Simulation summary

When LaTaN3 in P21/c is calculated with DFT (r2SCAN), the E_form is -1.4 eV per atom.
When Au₅Al in C2/m is calculated with DFT (r2SCAN), the E_form is -0.1 eV per atom.
We ran r2SCAN+rVV10 on Tl₃Mg₂SbTe₆ in C2/m and found that its E_form is -0.5 eV per atom.
When Sm₃Co₆Sn₅ in Immm is calculated with DFT (r2SCAN), the E_form is -0.3 eV per atom.
When SnAs2Se4 in R-3m is calculated with r2SCAN+rVV10, the E_form is -0.2 eV per atom.
We ran DFT (r2SCAN) on Ca3Pd6Ga2 in Im-3m and found that its E_form is -0.8 eV per atom.
When C30H28N4 in P-1 is calculated with r2SCAN+rVV10, the E_form is 0.0 eV per atom.
When SrPdSn₂ in Cmcm is calculated with DFT (r2SCAN), the E_form is -0.7 eV per atom.